DFT results

bare W(110), reaction Ru(tmm)(CO)3 → Ru(CO)3* + tmm* (Ru(tmm)(CO)3 = tricarbonyl(trimethylenemethane)ruthenium), 1.13 nm² cell by RPBE//r2SCAN+rVV10 (remark: r2SCAN+rVV10 missed its lab check on barriers; a higher saddle may lie on the way) => apparent barrier (transition state vs. separated reactants) -1.91 eV
amorphous HfO₂ surface bearing 6.7 OH groups per nm², reaction O-H* + Ru(tmm)(CO)3 → O-Ru(CO)3(tmm·H)* (Ru(tmm)(CO)3 = tricarbonyl(trimethylenemethane)ruthenium) at a full inhibitor layer of acetic acid (bound by AcOH + OH* → C2H3O2* + H2O; 6.7 per nm²), less one molecule per cell,, 1.19 nm² supercell by ωB97M-V//r2SCAN+rVV10 (remark: not checked against measurements; a surface atom is drawn up, over an unknown barrier; an unconfirmed saddle; one patch of a glass that a learned potential made) => apparent barrier (transition state vs. separated reactants) 1.07 eV, activation energy from the adsorbed state 1.63 eV, TS energy on the inhibited surface relative to that on the uninhibited surface, each at its best site 0.52 eV
amorphous SiO₂ surface bearing 4.1 OH groups per nm², reaction Ru(C6H6)(chd) → Ru(C6H6)* + chd (Ru(C6H6)(chd) = (benzene)(1,3-cyclohexadiene)ruthenium) at a full inhibitor layer of bis(dimethylamino)dimethylsilane (bound by SiMe2(NMe2)2 + H* → SiC4H12N* + C2H7N; 2.1 per nm²), less one molecule per cell,, 1.45 nm² supercell by ωB97M-V//r2SCAN+rVV10 (remark: not checked against measurements; from a constrained structure, not a true saddle; one patch of a glass that a learned potential made; the constraint may raise the top; the reference layer relaxed to a lower form; the slab has a lower form; the true top may be higher) => apparent barrier (transition state vs. separated reactants) 2.74 eV, activation energy from the adsorbed state 3.67 eV, TS energy on the inhibited surface relative to that on the uninhibited surface, each at its best site 2.00 eV
clean Ru(0001), reaction RuO4 → RuO3* + O* at a full inhibitor layer of butanal (bound by butanal → C4H7O* + ½ H2; 3.8 per nm²), 1.57 nm² supercell by rev-vdW-DF2//r2SCAN+rVV10 (remark: not checked against measurements; the inhibitors move aside, over an unknown barrier; the top may be a constrained point on the way into the layer) => apparent barrier (transition state vs. separated reactants) -0.26 eV, TS energy on the inhibited surface relative to that on the uninhibited surface, each at its best site 4.28 eV
non-crystalline Si₃N₄ with 4.3 surface NH₂ and 4.3 surface NH per square nanometer, reaction [C5H7O2]* + MoO2Br2 → Br* + [C5H7O2]MoO2Br at a full inhibitor layer of acetylacetone (enol) (bound by Hacac + NH2* → C5H7O2* + NH3; 3.4 per nm²), 1.16 nm² supercell by r2SCAN+rVV10 (remark: not checked against measurements; a higher saddle may lie on the way; its edge-sharing tetrahedra may be unusually reactive; one patch of a glass that a learned potential made; the slab has a lower form) => apparent barrier (transition state vs. separated reactants) 2.48 eV, activation energy from the adsorbed state 3.48 eV
amorphous Al₂O₃ surface bearing 7.2 OH groups per nm², reaction Mo(C6H6)2 → Mo(C6H6)* + C6H6 at a full inhibitor layer of acetic acid (bound by AcOH + OH* → C2H3O2* + H2O; 5.4 per nm²), less one molecule per cell,, 1.11 nm² supercell by rev-vdW-DF2//r2SCAN+rVV10 (remark: not checked against measurements; a lower path may exist; a structure isn't fully relaxed; an unconfirmed saddle; one patch of a glass that a learned potential made; the reference layer relaxed to a lower form; the slab has a lower form) => apparent barrier (transition state vs. separated reactants) 1.14 eV, TS energy on the inhibited surface relative to that on the uninhibited surface, each at its best site 0.08 eV
clean Cu(111), reaction RuO4 → RuO3* + O* at a full inhibitor layer of HCOOH (bound by HCOOH → CHO2* + ½ H2; 6.7 per nm²), 1.48 nm² supercell by rev-vdW-DF2//r2SCAN+rVV10 (remark: not checked against measurements; a surface atom is drawn up, over an unknown barrier; an unconfirmed saddle; the inhibitors move aside, over an unknown barrier) => apparent barrier (transition state vs. separated reactants) 0.27 eV, activation energy from the adsorbed state 1.18 eV, TS energy on the inhibited surface relative to that on the uninhibited surface, each at its best site 2.07 eV
TiN(111) capped by 1 ML O in the next-layer N positions, with one in three O bearing H, reaction O-[C5H13O2Si]* + Hf(NMe2)4 → O-Hf(NMe2)3* + [C5H13O2Si]NMe2 (Hf(NMe2)4 = tetrakis(dimethylamido)hafnium) at a full inhibitor layer of trimethoxy(propyl)silane (bound by Si(nPr)(OMe)3 + H* → SiC5H13O2* + CH4O; 1.8 per nm²), 1.62 nm² supercell by r2SCAN+rVV10 (remark: not checked against measurements; from a constrained structure, not a true saddle; other bonds change too) => apparent barrier (transition state vs. separated reactants) 3.59 eV, activation energy from the adsorbed state 4.58 eV
clean Mo(110), reaction Hf(NMe2)4 → C8H23HfN4* + H* (by C-H scission; Hf(NMe2)4 = tetrakis(dimethylamido)hafnium) at a full inhibitor layer of 3-hexyne (bound by hexyne → C6H9* + ½ H2; 3.3 per nm²), less one molecule per cell,, 1.54 nm² supercell by optB88-vdW//r2SCAN+rVV10 (remark: not checked against measurements) => apparent barrier (transition state vs. separated reactants) -0.20 eV, activation energy from the adsorbed state 0.84 eV, TS energy on the inhibited surface relative to that on the uninhibited surface, each at its best site 2.58 eV, final-state energy with products adsorbed, relative to reactants at infinite separation -1.09 eV